DFT results

crystal, space group, system, method, remark, result
Al₆TeSe₅, C2/m, -, DFT (r2SCAN), -, DOS near E_F (about ±0.4 eV) 0.364 states/eV per atom; highest Gamma-point phonon wavenumber of the calculated cell 306.7 1/cm; ΔH_mix relative to AlTe (Fm3̄m) and AlSe (Fm3̄m) 8.557 meV atom⁻¹
LiMg₃Zn₆Al₂, R3m, -, r²SCAN+D3(BJ), -, DOS near E_F (about ±0.4 eV) 0.261 states/eV per atom; ΔH_mix relative to Mg₂Zn₃Al (R3̄m) and Li₂Zn₃Al (R3̄m) -10.03 meV atom⁻¹
CaMgRh₂C₂, Fmmm, -, HISS, -, DOS near E_F (about ±0.4 eV) 0.201 states/eV per atom
Sc4HfTiIn6, I4/mmm, +2.25% biaxial strain in the (001) plane, hybrid DFT (HSE06), -, DOS near E_F (about ±0.4 eV) 0.418 states/eV per atom; DOS spin polarization near E_F 41.28 %; largest on-site spin moment 1.360 μB
Nd2Ir3Pt, R-3m, -, MS-B86bl, -, DOS near E_F (about ±0.4 eV) 1.598 states/eV per atom; DOS spin polarization near E_F 65.28 %; largest on-site spin moment 2.975 μB; ΔH_mix relative to NdPt₂ (Fd3̄m) and NdIr₂ (Fd3̄m) 8.711 meV atom⁻¹
Nb₄Pt, Fmmm, -, rev-vdW-DF2, -, DOS near E_F (about ±0.4 eV) 1.012 states/eV per atom
ZrTaSi₂, Pmc2₁, -, r²SCAN+rVV10, -, DOS near E_F (about ±0.4 eV) 0.416 states/eV per atom
SrAu₂AgAl₂, C2/m, -, AM05, -, DOS near E_F (about ±0.4 eV) 0.355 states/eV per atom
NiSn₂Pb₂, Immm, -, SOGGA11, -, DOS near E_F (about ±0.4 eV) 0.543 states/eV per atom; highest Gamma-point phonon wavenumber of the calculated cell 182.5 1/cm
rutile IrO₂, -, -, DFT (PBEsol), -, DOS near E_F (about ±0.4 eV) 0.462 states/eV per atom
Mo2O2I7Br, P1, -, DFT-LDA, -, DOS near E_F (about ±0.4 eV) 0.594 states/eV per atom
WVMoCr, P4mm, -, DFT (PBEsol), -, DOS near E_F (about ±0.4 eV) 0.576 states/eV per atom; highest Gamma-point phonon wavenumber of the calculated cell 334.8 1/cm; ΔH_mix relative to WMo₂Cr (P4mm) and WV₂Cr (P4mm) -45.41 meV atom⁻¹
Cs₄CuAu₂Ag, Pmm2, -, rev-vdW-DF2, -, DOS near E_F (about ±0.4 eV) 0.286 states/eV per atom
Sr3NbSn2O9, P-3m1, -, hybrid DFT (HSE06), "doubtful: the run may have ended in a false, metastable or unconverged electronic or spin state", DOS near E_F (about ±0.4 eV) 0.233 states/eV per atom
AuF2, Cmce, -, PBEsol+SOC, -, DOS near E_F (about ±0.4 eV) 0.391 states/eV per atom
HfTa₂V₃C₆, P4mm, -, DFT-LDA, -, DOS near E_F (about ±0.4 eV) 0.533 states/eV per atom
W₂CoIrNi₂Si₆, Fmm2, -, rVV10, -, DOS near E_F (about ±0.4 eV) 0.603 states/eV per atom
Pd₃CuAu₂In₆, R3̄, -, DFT (PBEsol), -, DOS near E_F (about ±0.4 eV) 0.406 states/eV per atom
HfMoGe, Pnma, +3% biaxial strain in the (100) plane, hybrid DFT (HSE06), -, DOS near E_F (about ±0.4 eV) 0.339 states/eV per atom; total energy per atom referenced to zero strain 28.91 meV atom⁻¹; mean in-plane stress σ_∥ (positive = tensile) 8.784 GPa
Fe₂CoNiPd₄P₄, I4̄2m, +4.5% shear strain between [100] and [001], DFT (r2SCAN), -, DOS near E_F (about ±0.4 eV) 0.360 states/eV per atom; total energy per atom referenced to zero strain 3.445 meV atom⁻¹; shear stress τ 2.019 GPa
Ni6Ga4AlIn, I4/mmm, -, BLYP, -, DOS near E_F (about ±0.4 eV) 0.420 states/eV per atom
ZrTiTa₄Mo₆, C2/m, -, r²SCAN+SOC, -, DOS near E_F (about ±0.4 eV) 1.007 states/eV per atom
SnGeSi₄, P3m1, -0.8% uniaxial strain along [0001], PBEsol+SOC, -, DOS near E_F (about ±0.4 eV) 0.093 states/eV per atom
InAl6Sb3As4, C2/m, at 8 GPa, DFT (PBEsol), -, DOS near E_F (about ±0.4 eV) 0.331 states/eV per atom